Relaxed structures from a DFT study of a free-standing (110) film of 7 cation layers cut from rock salt (Fm-3m) GaN; bare

They can include metastable forms, forms that only their symmetry keeps from distorting, and reference structures, such as a clean host or a free molecule. Many lattices were held, and may come from another functional. Learned potentials proposed many of the starting structures, and made any amorphous part.

A film (7 Ga and 7 N atoms), relaxed in r2SCAN+rVV10:
14
Lattice="2.9824 0 0 0 4.2178 0 0 0 24.5" pbc="T T F"
N 2.873 3.882 7.022
Ga 1.382 2.865 7.256
Ga 2.874 0.552 8.758
N 1.382 1.695 8.768
Ga 1.382 2.658 10.415
N 2.874 3.851 10.441
N 1.382 2.507 12.387
Ga 2.874 3.698 12.427
Ga 1.383 1.573 14.031
N 2.874 0.425 14.074
N 1.382 2.535 15.711
Ga 2.873 3.677 15.76
Ga 1.381 1.379 17.227
N 2.872 0.363 17.478
